Simulation summary

ScTiPbN [P-3m1], on the lattice of ScTiSnN | PET-MAD-S 1.6 (machine-learned potential) | C44: 77.32 GPa | Hill-averaged Poisson ratio: 0.246 | polycrystalline longitudinal sound velocity: 5.305 km/s | transverse wave speed cT in a polycrystalline solid: 3.080 km/s | Debye temperature from elastic constants: 407.9 K
YNiAl4Si2 [R-3m] | PET-OMat-S (machine-learned potential) | C44: 50.45 GPa | Hill-averaged Poisson ratio: 0.263 | polycrystalline longitudinal sound velocity: 6.380 km/s | transverse wave speed cT in a polycrystalline solid: 3.619 km/s | Debye temperature from elastic constants: 454.9 K
Mg2CdZn2O5 [I-4m2] | SevenNet-0 (machine-learned potential) | C44: 53.81 GPa | Hill-averaged Poisson ratio: 0.362 | polycrystalline longitudinal sound velocity: 5.890 km/s | transverse wave speed cT in a polycrystalline solid: 2.742 km/s | Debye temperature from elastic constants: 388.9 K
PbHg4S5 [I4/mmm] | PET-OMat-S (machine-learned potential) | C44: 21.55 GPa | Hill-averaged Poisson ratio: 0.337 | polycrystalline longitudinal sound velocity: 3.210 km/s | transverse wave speed cT in a polycrystalline solid: 1.592 km/s | Debye temperature from elastic constants: 187.5 K
InGa5AsP5 [P3m1] | PET-MAD-S 1.6 (machine-learned potential) | C44: 37.87 GPa | Hill-averaged Poisson ratio: 0.252 | empirically estimated Vickers hardness: 6.552 GPa | polycrystalline longitudinal sound velocity: 5.415 km/s | transverse wave speed cT in a polycrystalline solid: 3.118 km/s | Debye temperature from elastic constants: 370.8 K
Ge5SnS5Te [P3m1] | SevenNet-l3i5 (machine-learned potential) | C44: 4.21 GPa | Hill-averaged Poisson ratio: 0.352 | polycrystalline longitudinal sound velocity: 2.147 km/s | transverse wave speed cT in a polycrystalline solid: 1.026 km/s | Debye temperature from elastic constants: 115.5 K
Rb5CuBiAs [R3m] | SevenNet-l3i5 (machine-learned potential) | C44: 0.94 GPa | Hill-averaged Poisson ratio: 0.424 | polycrystalline longitudinal sound velocity: 2.060 km/s | transverse wave speed cT in a polycrystalline solid: 0.747 km/s | Debye temperature from elastic constants: 73.98 K
MoCo4Ga3 [I4/mmm] | PET-OMat-S (machine-learned potential) | C44: 90.27 GPa | Hill-averaged Poisson ratio: 0.311 | polycrystalline longitudinal sound velocity: 5.465 km/s | transverse wave speed cT in a polycrystalline solid: 2.862 km/s | Debye temperature from elastic constants: 410.8 K
Zr4CuNi [I422] | PET-OMat-S (machine-learned potential) | C44: 32.18 GPa | Hill-averaged Poisson ratio: 0.431 | polycrystalline longitudinal sound velocity: 4.346 km/s | transverse wave speed cT in a polycrystalline solid: 1.517 km/s | Debye temperature from elastic constants: 193.4 K
Li4HF3 [Pm-3m] | PBEsol | C44: 57.71 GPa | Hill-averaged Poisson ratio: 0.189 | polycrystalline longitudinal sound velocity: 7.580 km/s | transverse wave speed cT in a polycrystalline solid: 4.697 km/s | Debye temperature from elastic constants: 769.3 K
Ga5NAs3Sb [R3m] | PET-OMat-S (machine-learned potential) | C44: 28.05 GPa | Hill-averaged Poisson ratio: 0.366 | empirically estimated Vickers hardness: 2.607 GPa
Ta3Mn8Zn [P3m1] | MACE-MPA-0 (machine-learned potential) | C44: 64.23 GPa | Hill-averaged Poisson ratio: 0.346 | polycrystalline longitudinal sound velocity: 5.122 km/s | transverse wave speed cT in a polycrystalline solid: 2.487 km/s | Debye temperature from elastic constants: 355.2 K